DFT results

At the DFT-LDA level, YSc2AlO6 in R3 shows a volume of 11 Å³/atom.
According to GGA-PBEsol, monoclinic ordered Ga2AsBr0.5Cl0.5 in Pm (remark: doubtful) has a mean electronic relative permittivity of 10.35 and a long-wavelength refractive index (mean over directions) of 3.218.
At the GGA-PBE level, δ′-Ti2N(0 0 1) surface (8.9 Å thin film) shows a surface energy of 1.9 J/m2.
At the HSE06 hybrid DFT level, Ca substituting for Na in NaLi2H3 in P-3m1 (1 in 9) shows a calculated widest gap near the Fermi level of 4.349 eV, a calculated gap between filled and empty levels of 0.000 eV, a net spin moment of the cell of 1 μB and a largest spin moment on one atom of 0.188 μB.